When UIrPN in R-3m is calculated with r²SCAN (remark: the magnetic order is undecided), the magnetic moment is 0.31 μB/atom.